{"compound": "gas-phase dissociative electron attachment e⁻ + CH2=CMeCOOMe → CH3C(CH2)CO + OCH3⁻", "system": "parent molecule: methyl methacrylate", "method": "CCSD(T)//ωB97X-D3(BJ)", "remark": "not checked against measurements", "thermochemical onset at 0 K [eV]": 2.69}
{"compound": "the gas-phase ion-pair formation e⁻ + GaCl2(NH2) → GaCl2⁺ + NH2⁻ + e⁻", "method": "B2GP-PLYP-D3(BJ)//ωB97X-D3(BJ)", "remark": "not checked against measurements", "thermochemical onset at 0 K [eV]": 11.15}
{"compound": "process WH3(g) + e⁻ → WH2⁺(g, rearranged) + H(g) + 2e⁻", "method": "CCSD(T)//ωB97X-D3(BJ)", "remark": "not checked against measurements", "thermochemical onset at 0 K [eV]": 11.06}
{"compound": "dissociative attachment of a free electron to OF2 (gas phase, products OF⁻ and F)", "method": "r2SCAN-D4//ωB97X-D3(BJ)", "remark": "not checked against measurements", "thermochemical onset at 0 K [eV]": -0.32}
{"compound": "gas-phase electron–MoH2F2 collision process yielding the MoHF2⁺ fragment ion, a neutral H atom and 2 free electrons", "method": "CCSD(T)//ωB97X-D3(BJ)", "remark": "not checked against measurements; a ground state's spin is unsure", "thermochemical onset at 0 K [eV]": 11.56}
{"compound": "the gas-phase dissociative ionization e⁻ + SiHMe2Cl → SiMe2Cl + H⁺ + 2 e⁻", "method": "r2SCAN-D4//ωB97X-D3(BJ)", "remark": "not checked against measurements", "thermochemical onset at 0 K [eV]": 17.37}
{"compound": "the gas-phase dissociative ionization e⁻ + GeH2(GeH3) → GeH(GeH3) + H⁺ + 2 e⁻", "method": "r2SCAN-D4//ωB97X-D3(BJ)", "remark": "not checked against measurements", "thermochemical onset at 0 K [eV]": 16.25}
{"compound": "electron-impact fragmentation of CHClBrI gas into the cation CClBrI⁺ and the atomic anion H⁻", "method": "r2SCAN-D4//ωB97X-D3(BJ)", "remark": "not checked against measurements", "thermochemical onset at 0 K [eV]": 10.71}
{"compound": "gas-phase dissociative electron attachment e⁻ + GeH2(NMe2) → GeH(NMe2)⁻ + H", "method": "r2SCAN-D4//ωB97X-D3(BJ)", "remark": "not checked against measurements", "thermochemical onset at 0 K [eV]": 1.42}
{"compound": "dissociative electron ionisation of an isolated WFCl3 molecule giving neutral WCl3, F⁺ and 2 outgoing electrons", "method": "ωB97M-V//ωB97X-D3(BJ)", "remark": "not checked against measurements", "thermochemical onset at 0 K [eV]": 22.51}
{"compound": "gas-phase dissociative ionization e⁻ + Y(EtCp)2 → Y(EtCp) + EtCp⁺ + 2 e⁻", "method": "ωB97M-V//ωB97X-D3(BJ)", "remark": "not checked against measurements; a ground state's spin is unsure", "thermochemical onset at 0 K [eV]": 11.99}
{"compound": "the gas-phase dissociative electron attachment e⁻ + InMe2(OSiH3) → InMe2 + SiH3O⁻", "method": "CCSD(T)//ωB97X-D3(BJ)", "remark": "not checked against measurements", "thermochemical onset at 0 K [eV]": 1.16}
{"compound": "gas-phase EI fragmentation CF2=CH + e⁻ → [F]⁺ + C2HF + 2e⁻", "system": "parent molecule: 2,2-difluorovinyl radical", "method": "ωB97M-V//ωB97X-D3(BJ)", "remark": "not checked against measurements", "thermochemical onset at 0 K [eV]": 20.16}
{"compound": "gas-phase dissociative electron attachment e⁻ + SiMe3(OMe) → SiMe2(OMe) + CH3⁻", "method": "B2GP-PLYP-D3(BJ)//ωB97X-D3(BJ)", "remark": "not checked against measurements", "thermochemical onset at 0 K [eV]": 3.94}
{"compound": "dissociative electron ionisation of an isolated GaH3(AsH3) molecule giving neutral GaH2(AsH3), H⁺ and 2 outgoing electrons", "method": "PBE0-D3(BJ)//ωB97X-D3(BJ)", "remark": "not checked against measurements", "thermochemical onset at 0 K [eV]": 16.93}
{"compound": "gas-phase ion-pair formation e⁻ + PGMEA → CH3OCH2CHCH3⁺ (rearranged) + OAc⁻ + e⁻", "system": "parent molecule: 1-methoxy-2-propyl acetate", "method": "ωB97M-V//ωB97X-D3(BJ)", "remark": "not checked against measurements", "thermochemical onset at 0 K [eV]": 6.54}